First-principles data

Compound  Space group  Case  Method  BEEF-vdW formation energy [eV per atom]  BEEF-vdW ensemble standard deviation of the formation energy [eV per atom]  Ensemble error estimate for the energy with respect to the mixture of competing phases [meV per atom]  Fraction of the ensemble in which it is lower in energy than the mixture of competing phases [%]
Ta3B  Pmmn  compare: mixture  BEEF-vdW  -0.412  0.064  14  13
Ni$_2$TeS  C2/m, No. 12  compare: mixture  BEEF-vdW  -0.280  0.070  16  72
K$_3$AlTa$_4$Si$_2$O$_{17}$  C2/m, No. 12  compare: mixture  BEEF-vdW  -2.683  0.279  27  0.00
Ta$_3$N$_4$  P2$_1$/m, No. 11  compare: mixture  BEEF-vdW  -1.032  0.213  51  55